## Sr2ZnZrS5 [Cmc21], at 300 K
r2SCAN results
cubic force at classical thermal amplitudes (% of harmonic): 20
percentage of the inverse lifetime of heat-carrying phonons due to four-phonon collisions: 15
100 × κC/(κP + κC): 17

## SiTe2 [P2_1/c]
r²SCAN+rVV10 results
maximum phonon frequency: 414 cm^-1
frequency of the highest longitudinal optical (LO) mode at the Γ point: 402 cm^-1
mean phonon frequency: 171 cm^-1
θD (from mean phonon frequency): 329 K
widest gap in the phonon density of states: 137 cm^-1
zero-point energy: 31.9 meV per atom